Calculated properties

Compound; Symmetry; Case; Method; Remark; dρ_0/dc (c → 0) [μΩ cm per at.%]
CoSi2; Fm-3m, #225; point defect Mn_{Co}; r2SCAN + defect scattering theory; "not checked against measurements; the functionals differ widely"; 4.18